{"compound": "MoOCl4 adsorbed on the Mo(110) surface precovered with 5.3 × 10^14 H atoms/cm²", "system": "surface cell area 1.12 nm²", "method": "r2SCAN+rVV10//rev-vdW-DF2", "remark": "the same calculation in rev-vdW-DF2 missed its lab check on clean surfaces; an adsorbed state may be short-lived; it may split as it lands", "E_ad (negative = bound) [eV]": -6.51, "E_ads − E_ads(clean surface), positive if weaker [eV]": 0.29}
{"compound": "HCN* on the Si-terminated RhSi(011) surface (MnP structure type, axes b < a < c)", "method": "RPBE//rev-vdW-DF2", "remark": "the same calculation in rev-vdW-DF2 missed its lab check", "E_ad (negative = bound) [eV]": -0.48, "E_f [CH4(g)/NH3(g)/H2(g) reference] [eV]": 2.72}
{"compound": "amorphous indium zinc oxide with an atomic In:Zn ratio of 1:3", "system": "O atom (bonded to 4 Zn; 3.20 Å from the defect) at an O vacancy (charge 0; the missing O was bonded to 1 In and 3 Zn; nearest metals Zn at 1.6 Å, Zn at 1.8 Å, In at 1.9 Å, Zn at 3.1 Å and Zn at 3.2 Å)", "method": "r2SCAN", "remark": "not checked against measurements; a learned potential made the glass; it may ionize in a larger cell; with the core hole its sign may differ", "O 1s BE shift (initial state only) vs. mean O BE of the defect-free film [eV]": -0.01, "defect-induced initial-state shift in the O 1s binding energy of the same atom [eV]": -0.07}
{"compound": "clean ruthenium (0001) surface", "system": "reaction HfI4 → HfI3* + I* at a full inhibitor layer of ethanol (bound by EtOH → C2H5O* + ½ H2; 5.7 per nm²), less one molecule per cell,, 10 Pa gas pressure, 1.57 nm² cell", "method": "transition-state theory on optB88-vdW//r2SCAN+rVV10", "remark": "not checked against measurements; from a constrained structure, not a true saddle; the inhibitors move aside, over an unknown barrier; the rate leaves out the wait in a deeper state, so may be far too fast; the top may be a constrained point on the way into the layer; with estimated vibrations", "log10 of the net rate per site in s⁻¹ at 150 °C, ignoring competing reactions": 3.8, "log10 of the net rate per site in s⁻¹ at 250 °C, ignoring competing reactions": 2.9, "log10 of the net rate per site in s⁻¹ at 350 °C, ignoring competing reactions": 2.2}
{"compound": "process CrOF4(g) + e⁻ → CrOF3(g) + F⁺(g) + 2e⁻", "method": "B2GP-PLYP-D3(BJ)//ωB97X-D3(BJ)", "remark": "not checked against measurements; the double hybrid and the other functionals disagree; spin-contaminated", "thermochemical threshold E_th(0 K) [eV]": 21.41}
{"compound": "non-crystalline Al2O3 with 7.2 surface OH groups per square nanometer", "system": "MoCl5 adsorbed on a full inhibitor layer of butanoic acid (bound by nPrCOOH + OH* → C4H7O2* + H2O; 4.5 per nm²), 1.11 nm² supercell", "method": "r2SCAN+rVV10", "remark": "not checked against measurements; one patch of a glass that a learned potential made; the slab has a lower form", "energy change on adsorption of the intact molecule (negative if bound) [eV]": -0.57}
{"compound": "a-InGaZnO (In:Ga:Zn = 5:1:3)", "system": "In atom (bonded to 6 O; to 5 O without the defect; 3.60 Å from the defect) at an O vacancy (charge 0; the missing O was bonded to 3 In and 1 Ga; nearest metals In at 2.0 Å, In at 2.1 Å, In at 2.3 Å, Ga at 2.6 Å and In at 3.5 Å)", "method": "r2SCAN", "remark": "not checked against measurements; a learned potential made the glass; it may ionize in a larger cell; with the core hole its sign may differ", "In 1s BE shift (initial state only) vs. mean In BE of the defect-free film [eV]": -0.26, "defect-induced initial-state shift in the In 1s binding energy of the same atom [eV]": -0.18}
{"compound": "one Br atom on free-standing monolayer h-BN with a divacancy", "method": "transition-state theory on RPBE-D3(0) on r2SCAN+rVV10 geometries", "remark": "not checked against measurements; bonds of the sheet break open; only between two bound sites, not for getting free; leaving the opening costs more; rough, by a factor of ten or more; no tunnelling", "log10 of the rate constant in s⁻¹ for crossing the barrier through the sheet from the landing site at 25 °C": -3.2, "log10 of the rate constant in s⁻¹ for crossing the barrier through the sheet from the landing site at 400 °C": 5.4}
{"compound": "self-trapped holes (a peroxide at charge +2) in amorphous In-Ga-Zn oxide (In:Ga:Zn = 3:2:1)", "system": "on atoms within a few Å of an O site at the top of the valence band, originally bonded to Zn at 1.89 Å, Zn at 1.95 Å, In at 2.00 Å", "method": "HSE06 (relaxed in HSE06)", "remark": "a learned potential made the glass; not checked against measurements, and a related check on crystals missed; one site in one model; a lower form of another sort isn't counted", "(2+/+) thermodynamic transition level below the conduction band edge [eV]": 1.24, "(+/0) thermodynamic transition level below the conduction band edge [eV]": 2.14, "(2+/+) thermodynamic transition level above the valence band edge [eV]": 1.36, "(+/0) thermodynamic transition level above the valence band edge [eV]": 0.47}
{"compound": "β-Ga2O3(010) slab with a fluorinated surface holding 11.6 F per nm²", "system": "reaction Ga(OCH3)* + F* + CH3OH(g) → Ga(OCH3)2* + HF(g) at a top Ga atom (originally bonded to 3 F and 2 O), 1.37 nm² surface cell", "method": "r2SCAN+rVV10", "remark": "not checked against measurements; the surface is metastable, as it has a lower form", "ΔE_uptake of the ligand [eV]": -0.07}
{"compound": "first intermediate in the aqueous cleavage of the Ge-O bond of GeH(GeH3)2-OH (a cluster model of germanium) by F⁻", "system": "3 further explicit waters, etchant at 1 mol/L, associative path; at this point: adduct", "method": "B3LYP-D4/C-PCM", "Ge(central)–O(leaving) bond length [Å]": 1.943, "Ge–F bond distance (new bond) [Å]": 2.270, "angle between the newly formed bond and the leaving-group bond [deg]": 173}
{"compound": "bare Mo(110) surface relative to amorphous SiO2 with 4.1 OH nm⁻²", "system": "initial uptake of Mo(C6H6)2 after the inhibitor aniline (100 Pa; a full layer wherever it stays), p_precursor = 10 Pa", "method": "transition-state theory on optB88-vdW//r2SCAN+rVV10 (no better than guessing on published processes)", "remark": "r2SCAN+rVV10 missed its lab check on sticking probabilities; first steps on ideal surfaces, not a film's selectivity; one patch of a glass that a learned potential made; the limits are for a further step that takes 1 s or no time; the slab has a lower form; this approach missed its lab check on selectivity; uptake on Mo(110) is rough; uptake on SiO2 may be too low", "lower limit of the common logarithm of the Mo(110)-to-SiO2 uptake-rate ratio at 150 °C": -14.9, "lower limit of the common logarithm of the Mo(110)-to-SiO2 uptake-rate ratio at 250 °C": -12.5, "lower limit of the common logarithm of the Mo(110)-to-SiO2 uptake-rate ratio at 350 °C": -10.7, "upper limit of log10(R_Mo(110)/R_SiO2) for uptake at 150 °C": -11.6, "upper limit of log10(R_Mo(110)/R_SiO2) for uptake at 250 °C": -6.8, "upper limit of log10(R_Mo(110)/R_SiO2) for uptake at 350 °C": -3.6}
{"compound": "LuSi", "space_group": "Cmcm", "system": "0.2 at.% excess Lu", "method": "RPBE + transition-state theory with r2SCAN vibrations", "remark": "the same calculation in r2SCAN missed its lab check on diffusion in compounds; a lower path may exist", "activation energy for net-transport (not tracer) diffusion of Lu along the a axis at 300 °C [eV]": 3.12, "base-10 logarithm of the net-transport diffusion coefficient of lutetium along [100], as distinct from its tracer value, in cm²/s at 100 °C": -45.6, "base-10 logarithm of the net-transport diffusion coefficient of lutetium along [100], as distinct from its tracer value, in cm²/s at 300 °C": -30.7, "base-10 logarithm of the net-transport diffusion coefficient of lutetium along [100], as distinct from its tracer value, in cm²/s at 400 °C": -26.7}
{"compound": "gaseous ZnF(NH2)", "system": "name: amidofluorozinc", "method": "binary-encounter-Bethe (BEB) theory on Hartree-Fock orbitals with an ωB97M-V threshold", "remark": "not checked against measurements", "total electron impact ionisation cross-section at 100 eV [Å²]": 6.14, "total electron impact ionisation cross-section at 200 eV [Å²]": 5.53, "total electron impact ionisation cross-section at 500 eV [Å²]": 3.72, "total electron impact ionisation cross-section at 1000 eV [Å²]": 2.42}
{"compound": "P substituting for Ir at the Σ3 (111)[1-10] symmetric tilt grain boundary in CsCl-type IrAl", "system": "substituting on the most compressed Ir site, one solute atom per 0.62 nm²", "method": "r2SCAN", "remark": "not checked against measurements; the solute relaxes over 1 Å off that site", "segregation energy from substitutional solution in the IrAl bulk (negative when the solute is bound) [eV]": -1.09}
{"compound": "gas-phase reaction Te(OiPr)2 + H2O → Te(OH)(OiPr) + iPrOH", "method": "ωB97M(2)//PBE0-D3(BJ)", "remark": "not checked against measurements", "ΔH_rxn at 298 K [kJ/mol]": 16.1}
{"compound": "isolated system of one neutral boron atom and one neutral oxygen atom", "system": "lowest state found, referenced to the free atoms", "method": "scalar-relativistic CCSD(T)", "remark": "not checked against measurements", "interaction potential at an internuclear distance of 0.6 Å [eV]": 68.01, "interaction potential at an internuclear distance of 0.7 Å [eV]": 31.14, "interaction potential at an internuclear distance of 0.8 Å [eV]": 10.83, "interaction potential at an internuclear distance of 0.9 Å [eV]": 0.060, "interaction potential at an internuclear distance of 1 Å [eV]": -5.290}
{"compound": "second TS of Si-N bond scission by HF in aqueous solution (Si(NH2)2F-NHSiH3 cluster model of silicon nitride)", "system": "6 further explicit waters, etchant at 1 mol/L, associative path; at this point: Si-O forms", "method": "ωB97M-V/SMD//B3LYP-D4", "WBI of the Si–N bond to the leaving group": 0.70, "IAO charge on the central Si atom [e]": 1.85, "intrinsic atomic orbital (IAO) charge of the departing nitrogen [e]": -1.21, "forming-bond Si–O Wiberg index": 0.15}
{"compound": "the gas-phase dissociation MoO(NMe2)⁺ → Mo(NMe2) + O⁺", "method": "ωB97M-V//ωB97X-D3(BJ)", "remark": "not checked against measurements", "dissociation energy at 0 K [eV]": 13.23}
{"compound": "Zr(NMe2)4 adsorbed on bare monoclinic ZrO2(-111)", "system": "undissociated, 0.75 molecules/nm²", "method": "RPBE-D3//r2SCAN+rVV10", "remark": "not checked against measurements; at best metastable, as a reacted form is lower in r2SCAN+rVV10", "energy of adsorption, negative when adsorption is favorable [eV]": -2.98}
{"compound": "calcium-doped HfO2 in the polar Pca2_1 phase, Ca on 3.12% of cation sites with compensating V_O on 1.56% of O sites", "system": "epitaxial constraint: polar phase (111), biaxial strain +3%, orientation of lowest energy for this phase, 1 SQS, Hf31CaO63", "method": "r2SCAN+rVV10", "remark": "not checked against measurements", "energy relative to the polar orthorhombic Pca2_1 film [meV per formula unit]": 0.0}
{"compound": "amorphous gallium zinc oxide with an atomic Ga:Zn ratio of 1:2", "system": "Ga atom (bonded to 4 O; 3.77 Å from the defect) at an O vacancy (charge +2; the missing O was bonded to 1 Ga and 3 Zn; nearest metals Ga at 2.1 Å, Zn at 2.2 Å, Zn at 2.4 Å, Zn at 3.1 Å and Zn at 3.1 Å)", "method": "r2SCAN", "remark": "not checked against measurements; a learned potential made the glass; without the cell's charged background, about 0.2 eV higher per unit of positive charge; with the core hole its sign may differ", "Ga 1s BE shift (initial state only) vs. mean Ga BE of the defect-free film [eV]": 0.58, "defect-induced initial-state shift in the Ga 1s binding energy of the same atom [eV]": 0.18}
{"compound": "gaseous SiBr2I2", "system": "name: dibromodiiodosilane", "method": "binary-encounter-Bethe (BEB) theory on Hartree-Fock orbitals with an ωB97M-V threshold", "remark": "not checked against measurements", "total electron impact ionisation cross-section at 70 eV [Å²]": 19.9, "total electron impact ionisation cross-section at 100 eV [Å²]": 18.4, "total electron impact ionisation cross-section at 200 eV [Å²]": 13.5, "total electron impact ionisation cross-section at 500 eV [Å²]": 7.45, "total electron impact ionisation cross-section at 1000 eV [Å²]": 4.40}
{"compound": "hafnium zirconate", "space_group": "Pc, No. 7", "system": "iron substitutional on hafnium, polar orthorhombic phase, Hf and Zr in alternate (001) planes, charge +2, spin 2, about C1 symmetry, nucleus: Zr with 7 O at 2.01 to 2.35 Å, 3.28 Å from the atom with the most spin", "method": "r2SCAN on HSE06 geometries", "remark": "hardly checked against measurements for such a metal; a lower, rearranged state exists; the ground state is unsure; the isotropic part is numerically unsure by about 3 MHz; the isotropic part lacks core polarization; in a test radical the isotropic part was over 25% off the all-electron value", "isotropic ⁹¹Zr HFCC [MHz]": -3.74}
{"compound": "CH2CHCH2O adsorbed on the Co(0001) surface", "method": "RPBE//rev-vdW-DF2", "remark": "the same calculation in rev-vdW-DF2 missed its lab check", "E_f [CH4(g)/H2O(g)/H2(g) reference] [eV]": 4.13}
{"compound": "silicon (100) surface in the 2×1 reconstruction with one hydrogen atom bonded to each dimer atom", "system": "surface Si atom (bonded to H and 2 Si, and to S of the adsorbate; 0.1 Å above the adsorbate-free surface's top heavy atom; one of 2 alike) beside adsorbed atomic S, surface concentration Γ = 0.85 nm⁻²", "method": "HSE06 ΔSCF on r2SCAN+rVV10 geometries", "remark": "its lab check passed, but had no case like this; a bond of the surface opens", "BE(Si 2p3/2) relative to E_vac of the surface prior to adsorption (single-line experimental calibration) [eV]": 104.76, "Si 2p3/2 binding energy shift relative to the substrate peak [eV]": 0.85}
{"compound": "gas-phase reaction CoCp(CO)(OH2) → CoCp(CO) + H2O", "method": "CCSD(T)//PBE0-D3(BJ)", "remark": "a ground state's spin is unsure; a large T1 diagnostic", "BDE_298 [kJ/mol]": 26.4}
{"compound": "tetragonal P42/nmc HfO2", "system": "epitaxial constraint: polar phase (011), biaxial strain -1%, orientation chosen by lowest energy for this phase", "method": "r2SCAN+rVV10", "remark": "this method missed its lab check; the tetragonal cell is distorted, and is tetragonal only on average", "energy relative to the polar orthorhombic Pca2_1 film [meV per formula unit]": 63.5}
{"compound": "isolated system of one neutral oxygen atom and one neutral rhenium atom", "system": "vs. E_cm, classical scattering on the repulsive part of V(r), lowest state found", "method": "scalar-relativistic LDA", "remark": "not checked against measurements", "transport cross section at 100 eV [Å²]": 2.68, "transport cross section at 300 eV [Å²]": 1.71, "transport cross section at 1000 eV [Å²]": 0.919, "transport cross section at 3000 eV [Å²]": 0.449}
{"compound": "non-crystalline TiO2 with 4.1 surface OH groups per square nanometer", "system": "reaction [C4H9S]* + Ru(tmm)(CO)3 → [C4H9S]Ru(tmm)(CO)2* + CO (Ru(tmm)(CO)3 = tricarbonyl(trimethylenemethane)ruthenium) at a full inhibitor layer of butanethiol (bound by BuSH + OH* → C4H9S* + H2O; 2.7 per nm²), 10 Pa gas pressure, 1.46 nm² cell", "method": "transition-state theory on optB88-vdW//r2SCAN+rVV10", "remark": "not checked against measurements; from a constrained structure, not a true saddle; one patch of a glass that a learned potential made; with estimated vibrations", "log10 of the net rate per site in s⁻¹ at 150 °C, ignoring competing reactions": -7.4, "log10 of the net rate per site in s⁻¹ at 250 °C, ignoring competing reactions": -6.2, "log10 of the net rate per site in s⁻¹ at 350 °C, ignoring competing reactions": -5.3}
{"compound": "transition state for H diffusion into Al/Sc-terminated Al3Sc(111)", "system": "1.1 hydrogen atoms nm⁻², on the path linking the energetically preferred shallow (≤ 2.15 Å) and deeper (2.15–4.3 Å) subsurface positions", "method": "rev-vdW-DF2", "largest shift in a host atom's position [Å]": 0.23, "host deformation energy [eV]": 0.24}
{"compound": "the aqueous oxidation of the Ga-Sb bond of GaCl2(H2O)-SbH2 (a cluster model of GaSb) by Br2", "system": "3 further explicit waters, etchant at 1 mol/L, multistep oxidation", "method": "LC-ωPBE-D3(BJ)/SMD//B3LYP-D4", "remark": "this method missed its lab check; rough, as its top isn't a saddle; B3LYP-D4 and ωB97M-V disagree, so the saddle may be misplaced; the metal has fewer neighbors than in many solids, so may react far more easily than its film; the metal may hold too few waters; ωB97M-V's barriers on metals are below measured ones", "Gibbs free energy barrier at 25 °C (largest rise from the reactants or any preceding minimum) [kJ/mol]": 25.4, "log10 of the Eyring rate constant per bond (s⁻¹) at 25 °C and 1 M etchant": 8.3}